Calculations on TaAg$_{2}$ in Cmcm, No. 63 with SevenNet-0 (machine-learned potential) yield a formation energy from the elements of 0.34 eV per atom.
With GGA-PBEsol, we obtain for ordered Zn$_{1.5}$Cd$_{0.5}$GaPN$_{4}$ in P1, No. 1 a volume of 11.0 Å³/atom.
Calculations on LiBSiS$_{4}$ in I$\bar{4}$, No. 82 with GGA-PBEsol yield a Debye characteristic temperature from elastic data of 417.3 K.
With DD-r²SCANH, we obtain for MgCdZnSe$_{3}$ in P1, No. 1 a computed lowest direct band-gap energy E$_{dir}$ of 3.078 eV.
Calculations on AgInRuH6 in P312 with LDA yield a volume of 9.5 Å³/atom.
Calculations on MgAl$_{2}$Se$_{4}$ in I$\bar{4}$2m, No. 121 with PET-OMAD-S (machine-learned potential) yield a volume of 24.6 Å³/atom.
Calculations on Sr2ScNbO6 in C2/m with MACE-MPA-0+D3(BJ) (machine-learned potential) yield a lowest zone-center optical phonon frequency (negative if imaginary) of 66.22 cm⁻¹.
With HSE06, we obtain for NbAuAl2 in P4/mmm (-2% biaxial strain in the (100) plane) a lowest zone-center optical phonon frequency (negative if imaginary) of 92.44 cm⁻¹.
Calculations on RhSn$_{2}$ in Fm$\bar{3}$m, No. 225 with N12 yield a mean density of states in a window of roughly ±0.2 eV centred on E$_{F}$ of 0.387 states/eV per atom, an average Fermi velocity of 8.392 10⁵ m/s, a Hill-averaged shear modulus G$_{H}$ of 36.22 GPa, a polycrystalline Young's modulus (Hill) of 97.89 GPa, an elastic stiffness coefficient c$_{11}$ of 160.8 GPa and an elastic stiffness coefficient c$_{12}$ of 84.32 GPa.
Calculations on LuAlCO in R$\bar{3}$m, No. 166 with GGA-PBEsol yield a m$_{e}$* of 0.35 mₑ.
With HSE06, we obtain for 2-manganese tetraphosphide in P$\bar{1}$, No. 2 a formation energy from the elements of -0.15 eV per atom.
Calculations on Ga4SnO8 in C2/m with r²SCAN (remark: without LO-TO splitting) yield a highest phonon wavenumber at q = 0 (without LO–TO splitting) of 777 cm⁻¹.
Calculations on ordered Ta$_{2}$W$_{0.5}$Mo$_{0.5}$ in P4/mmm, No. 123 with LDA yield a volume of 16.4 Å³/atom.
Calculations on Ba2CdH6 in Fm-3m with r²SCAN yield a computed lowest direct band-gap energy E$_{dir}$ of 2.128 eV.
Calculations on AuZn in P$\bar{6}$m2, No. 187 with r²SCAN+rVV10 yield a mean density of states in a window of roughly ±0.2 eV centred on E$_{F}$ of 0.364 states/eV per atom.
Calculations on Al4GaNPAs3 in Cm with GGA-PBEsol (remark: without LO-TO splitting) yield a highest phonon wavenumber at q = 0 (without LO–TO splitting) of 685 cm⁻¹.